r2SCAN+rVV10 run on PtCaTeO6 (space group P312, #149) finished: volumetric mass density = 6.56 g/cm^3, decomposition energy ΔE_d (compound minus competing phases) = -47 meV per atom, cohesive energy = 4.72 eV atom⁻¹
DFT-r2SCAN run on GaAuZn2O4 (space group R-3m, #166) finished: volumetric mass density = 7.99 g/cm^3, decomposition energy ΔE_d (compound minus competing phases) = 56 meV per atom, cohesive energy = 4.02 eV atom⁻¹, electronic DOS g(E_F) = 0.017 per eV per atom
DFT-r2SCAN run on RbBiF6 (rubidium hexafluorobismuthate) (space group R-3, #148) finished: volumetric mass density = 5.06 g/cm^3, decomposition energy ΔE_d (compound minus competing phases) = -88 meV per atom, cohesive energy = 3.41 eV atom⁻¹
DFT-r2SCAN run on CrTlS2 (space group R-3m, #166) finished: volumetric mass density = 6.41 g/cm^3, decomposition energy ΔE_d (compound minus competing phases) = 17 meV per atom, cohesive energy = 3.70 eV atom⁻¹
DFT-PBE run on Be2Ca2SiN4 (space group P21, #4), NM calculation finished: volumetric mass density = 3.03 g/cm^3, cohesive energy = 5.12 eV atom⁻¹
r2SCAN+rVV10 run on MoCr2O6 (space group P42/mnm, #136) finished: volumetric mass density = 5.37 g/cm^3, decomposition energy ΔE_d (compound minus competing phases) = -13 meV per atom, cohesive energy = 5.72 eV atom⁻¹
r2SCAN+U run on Li2TiVO4 (space group P4122), no spin finished: volumetric mass density = 4.27 g/cm^3, electronic DOS g(E_F) = 0.157 per eV per atom
r2SCAN+U run on KPdCrF6 (space group F-43m) finished: volumetric mass density = 3.85 g/cm^3, decomposition energy ΔE_d (compound minus competing phases) = 32 meV per atom
DFT-r2SCAN run on defect chalcopyrite CdAl2S4 (space group I-4) finished: volumetric mass density = 3.07 g/cm^3, decomposition energy ΔE_d (compound minus competing phases) = -42 meV per atom, cohesive energy = 4.03 eV atom⁻¹ [experimental value: density = 3.06 g/cm³ (thiogallate)]
DFT-r2SCAN run on rock salt sodium fluoride (space group Fm-3m, #225) finished: volumetric mass density = 2.88 g/cm^3, decomposition energy ΔE_d (compound minus competing phases) = -623 meV per atom, cohesive energy = 3.93 eV atom⁻¹ [experimental value: density = 2.804 g/cm³ (rock salt, X-ray density), cohesive energy = 761 kJ/mol (heats of formation)]
DFT-r2SCAN run on Li2H2SeS (space group Pmc21, #26) finished: volumetric mass density = 2.06 g/cm^3, decomposition energy ΔE_d (compound minus competing phases) = 2 meV per atom, cohesive energy = 3.02 eV atom⁻¹
DFT-r2SCAN run on L12 Ni3Ge finished: volumetric mass density = 9.37 g/cm^3, cohesive energy = 4.70 eV atom⁻¹, electronic DOS g(E_F) = 0.528 per eV per atom
DFT-r2SCAN run on Hg4SO4 (space group C222, #21) finished: volumetric mass density = 7.62 g/cm^3, decomposition energy ΔE_d (compound minus competing phases) = 67 meV per atom, cohesive energy = 2.55 eV atom⁻¹
DFT-r2SCAN run on RuMg2H6 (space group Fm-3m, #225) finished: volumetric mass density = 3.59 g/cm^3, decomposition energy ΔE_d (compound minus competing phases) = -94 meV per atom, cohesive energy = 3.04 eV atom⁻¹
DFT-r2SCAN run on VRh2Ge (space group I4/mmm, #139) finished: volumetric mass density = 10.02 g/cm^3, cohesive energy = 5.39 eV atom⁻¹, electronic DOS g(E_F) = 0.757 per eV per atom
r2SCAN+rVV10 run on VTcI6 (space group R3) finished: volumetric mass density = 5.48 g/cm^3, cohesive energy = 3.02 eV atom⁻¹
DFT-PBE run on VCr2Te4 (space group C2/m, #12) finished: volumetric mass density = 6.65 g/cm^3, decomposition energy ΔE_d (compound minus competing phases) = 16 meV per atom, cohesive energy = 3.55 eV atom⁻¹, electronic DOS g(E_F) = 0.38 per eV per atom
DFT-r2SCAN run on NaWO3 (space group Pm-3m) finished: volumetric mass density = 7.27 g/cm^3, decomposition energy ΔE_d (compound minus competing phases) = 4 meV per atom, cohesive energy = 5.80 eV atom⁻¹, electronic DOS g(E_F) = 0.19 per eV per atom
r2SCAN+rVV10 run on GaCuGeTe4 (space group I-4, #82) finished: volumetric mass density = 5.87 g/cm^3, decomposition energy ΔE_d (compound minus competing phases) = -6 meV per atom, cohesive energy = 3.24 eV atom⁻¹
r2SCAN+U run on CoNiAc2O6 (space group P-3m1, #164) finished: volumetric mass density = 9.18 g/cm^3, decomposition energy ΔE_d (compound minus competing phases) = 22 meV per atom
DFT-r2SCAN run on MnCuO3 (space group Im-3, #204) finished: volumetric mass density = 6.09 g/cm^3, decomposition energy ΔE_d (compound minus competing phases) = 95 meV per atom, cohesive energy = 4.54 eV atom⁻¹, electronic DOS g(E_F) = 0.61 per eV per atom
r2SCAN+U run on MoCrAc2O6 (space group P21/m, #11) finished: volumetric mass density = 8.78 g/cm^3, decomposition energy ΔE_d (compound minus competing phases) = 18 meV per atom
DFT-r2SCAN run on Cs2AgAs2O7 (space group Imm2) finished: volumetric mass density = 3.40 g/cm^3, cohesive energy = 3.90 eV atom⁻¹
r2SCAN+D4 run on Sb4H3Cl9 (space group Pm, #6) finished: volumetric mass density = 2.95 g/cm^3, decomposition energy ΔE_d (compound minus competing phases) = 86 meV per atom
DFT-r2SCAN run on VLiN2 (space group Pna21, #33) finished: volumetric mass density = 3.18 g/cm^3, decomposition energy ΔE_d (compound minus competing phases) = -1 meV per atom, cohesive energy = 4.97 eV atom⁻¹
DFT-r2SCAN run on CoNiTlS2 (space group I-4m2, #119) finished: volumetric mass density = 6.94 g/cm^3, decomposition energy ΔE_d (compound minus competing phases) = 40 meV per atom, cohesive energy = 3.88 eV atom⁻¹, electronic DOS g(E_F) = 0.39 per eV per atom
DFT-r2SCAN run on full-Heusler Pd2LiSi finished: volumetric mass density = 8.00 g/cm^3, decomposition energy ΔE_d (compound minus competing phases) = -28 meV per atom, cohesive energy = 4.29 eV atom⁻¹, electronic DOS g(E_F) = 0.38 per eV per atom
r2SCAN+rVV10 run on IrSeI (space group P63mc) finished: volumetric mass density = 8.92 g/cm^3, cohesive energy = 4.10 eV atom⁻¹
r2SCAN+U run on RhFeLiO4 (space group Imma, #74) finished: volumetric mass density = 5.31 g/cm^3, electronic DOS g(E_F) = 0.394 per eV per atom
r2SCAN+U run on Fe3VO6 (space group Pna21) finished: volumetric mass density = 4.89 g/cm^3, decomposition energy ΔE_d (compound minus competing phases) = 30 meV per atom
r2SCAN+rVV10 run on GaLiGe (space group P63mc, #186) finished: volumetric mass density = 4.90 g/cm^3, decomposition energy ΔE_d (compound minus competing phases) = 5 meV per atom, cohesive energy = 3.22 eV atom⁻¹, electronic DOS g(E_F) = 0.01 per eV per atom [experimental value: density = 4.84 g/cm³ (hexagonal, from lattice constants)]
DFT-PBEsol run on Ir6PtB3 (space group R3m) finished: volumetric mass density = 19.09 g/cm^3, electronic DOS g(E_F) = 0.68 per eV per atom